formula, symmetry, functional, result
monoclinic BF4H3Zn2, Cm, HSE06+D3, calculated Eg (direct) 6.03 eV; density ρ 3.10 g/cm³; ΔE vs. competing phases 54 meV atom⁻¹
cubic AsAuCa2, Fm-3m, r²SCAN, electronic contribution to the dielectric constant 27.42; minimum optical phonon frequency at q = 0 68 cm^-1; wavenumber of the highest vibrational mode at the Brillouin zone center with TO–LO splitting 192 cm^-1
monoclinic Cl4CuNbO, C2, HSE, calculated band gap Eg 1.78 eV
hexagonal BeZnZr, P6_3mc, r²SCAN, density ρ 5.98 g/cm³; atomization energy per atom 3.92 eV per atom; DOS at EF 0.243 per eV per atom